DFT results

At the r2SCAN-D4/SMD//B3LYP-D4 level, the reaction in water of the H₂F₃⁻ anion with the silicon nitride model compound Si(NHSiH₃)(OH)₂-NHSiH₃ to break the Si–N bond (1 M etchant, 3 more waters treated explicitly, associative channel) (remark: this method missed its lab check; the change with temperature is unreliable; ωB97M-V's Si-N barriers are far below those from measured etch rates) shows a log10 of the pseudo-first-order Eyring rate constant per bond in s⁻¹ at 80 °C and 1 mol/L etchant of 4.8.
According to r2SCAN-D4/SMD//B3LYP-D4, Si-N bond breaking by acid hydrolysis (H₃O⁺ in water, Si3N4 cluster model Si(OH)₃-NHSiH₃) (without additional explicit water molecules, etchant 1 mol L⁻¹, associative route) (remark: this method missed its lab check; the change with temperature is unreliable; with so few waters the barrier may be far off; ωB97M-V's Si-N barriers are far below those from measured etch rates) has a log10 of the pseudo-first-order Eyring rate constant per bond in s⁻¹ at 80 °C and 1 mol/L etchant of 4.8 and a log10 of the pseudo-first-order Eyring rate constant per bond in s⁻¹ at 160 °C and 1 mol/L etchant of 6.3.
According to PBE0-D3(BJ)/SMD//B3LYP-D4, the aqueous SiF₃-OSi(OH)₃ + HF reaction (Si–O cleavage, SiO₂ cluster model) (1 M etchant, 6 more waters treated explicitly, associative channel) (remark: this method missed its lab check; the change with temperature is unreliable) has a log10 of the pseudo-first-order Eyring rate constant per bond in s⁻¹ at 80 °C and 1 mol/L etchant of 7.1.
According to PBE0-D3(BJ)/SMD//B3LYP-D4, the aqueous Si-O bond scission in Si(NH₂)(OH)₂-OSiH₃, a silicon oxynitride cluster, by HF in the presence of H₃PO₄ (associative mechanism, 3 additional explicit waters, preformed etchant complex at 1 mol/L) (remark: this method missed its lab check; the change with temperature is unreliable; probably overstates the barrier, as another protonated group would leave first) has a base-10 logarithm of the per-bond Eyring rate in s⁻¹ at 80 °C and a pre-associated etchant concentration of 1 mol L⁻¹ of 4.9 and a base-10 logarithm of the per-bond Eyring rate in s⁻¹ at 160 °C and a pre-associated etchant concentration of 1 mol L⁻¹ of 6.5.
According to r2SCAN-D4/SMD//B3LYP-D4, the wet-etch step in which aqueous F⁻ breaks the Si-C bond of the SiC or SiCO model cluster Si(OH)₃-CH₂Si(OH)₃ (1 M etchant, 3 more waters treated explicitly, associative channel) (remark: this method missed its lab check; the change with temperature is unreliable) has a log10 of the pseudo-first-order Eyring rate constant per bond in s⁻¹ at 80 °C and 1 mol/L etchant of -5.9.
According to PBE0-D3(BJ)/SMD//B3LYP-D4, the wet-etch step in which aqueous HF₂⁻ with NH₄⁺ cleaves the Ge-Ge bond of GeH₂(OH)-GeH₃ (cluster model of Ge) (extra explicit H2O: 3, etchant: 1 mol/L, preassociated, pathway: direct, no adduct) (remark: this method missed its lab check; the change with temperature is unreliable; ωB97M-V's barriers for Ge and SiGe are far above those from measured etch rates) has a base-10 logarithm of the per-bond Eyring rate in s⁻¹ at 80 °C and a pre-associated etchant concentration of 1 mol L⁻¹ of -8.0.
According to PBE0-D3(BJ)/SMD//B3LYP-D4, the aqueous cleavage of the Al-N bond of AlCl2(H2O)-NHAl(OH)2(H2O) (a cluster model of AlN) by water (3 further explicit waters, in pure water, hydrolysis) (remark: this method missed its lab check; the change with temperature is unreliable; the metal has fewer neighbors than in many solids, so may react far more easily than its film; the metal may hold too few waters; ωB97M-V's barriers on metals are below measured ones; forms with a further bridge, which can be much lower, were left out) has a common logarithm of the transition-state theory (TST) rate per bond per second in pure water at 80 °C of 3.8 and a common logarithm of the transition-state theory (TST) rate per bond per second in pure water at 160 °C of 4.4.
At the LC-ωPBE-D3(BJ)/SMD//B3LYP-D4 level, the aqueous cleavage of the Zr-O bond of Zr(OH)2F-OZr(OH)3 (a cluster model of ZrO2) by OH⁻ (3 further explicit waters, etchant at 1 mol/L, hydrolysis) (remark: this method missed its lab check; the change with temperature is unreliable; the metal has fewer neighbors than in many solids, so may react far more easily than its film; the metal may hold too few waters; ωB97M-V's barriers on metals are below measured ones; forms with a further bridge, which can be much lower, were left out) shows a log10 of the pseudo-first-order Eyring rate constant per bond in s⁻¹ at 80 °C and 1 mol/L etchant of 5.0.
According to r2SCAN-D4/SMD//B3LYP-D4, H₂O₂/NH₃-mediated oxidation of the Ge-Ge bond of GeH(GeH₃)(OH)-GeH₃ (cluster model for Ge) in water (3 more explicit waters, c(etchant) = 1 mol/L, etchant preassembled, oxidation in one step) (remark: this method missed its lab check; the change with temperature is unreliable; ωB97M-V's barriers for Ge and SiGe are far above those from measured etch rates) has a base-10 logarithm of the per-bond Eyring rate in s⁻¹ at 80 °C and a pre-associated etchant concentration of 1 mol L⁻¹ of 1.1.
At the r2SCAN-D4/SMD//B3LYP-D4 level, the wet-etch step in which aqueous HF₂⁻ breaks the Si-O bond of the SiO₂ cluster model SiF₃-OSi(OH)₃ (without additional explicit water molecules, etchant 1 mol L⁻¹, associative route) (remark: this method missed its lab check; the change with temperature is unreliable; with so few waters the barrier may be far off) shows a log10 of the pseudo-first-order Eyring rate constant per bond in s⁻¹ at 80 °C and 1 mol/L etchant of 5.4.
At the r2SCAN-D4/SMD//B3LYP-D4 level, neutral Si–N bond hydrolysis in SiF₃–NHSi(CH₃)₃ (SiCN cluster model) in water (microsolvated by 3 additional waters, in pure water, associative channel) (remark: this method missed its lab check; the change with temperature is unreliable; rough, as its top isn't a saddle; ωB97M-V's Si-N barriers are far below those from measured etch rates) shows a common logarithm of the transition-state theory (TST) rate per bond per second in pure water at 80 °C of 7.8 and a common logarithm of the transition-state theory (TST) rate per bond per second in pure water at 160 °C of 7.2.
At the ωB97M-V/C-PCM//B3LYP-D4 level, the aqueous-phase breaking of the Ge-H bond of GeF₃-H by the F⁻ ion (1 M etchant, 3 more waters treated explicitly, associative channel) (remark: this method missed its lab check; the change with temperature is unreliable; ωB97M-V's barriers for Ge and SiGe are far above those from measured etch rates) shows a log10 of the pseudo-first-order Eyring rate constant per bond in s⁻¹ at 80 °C and 1 mol/L etchant of -2.0.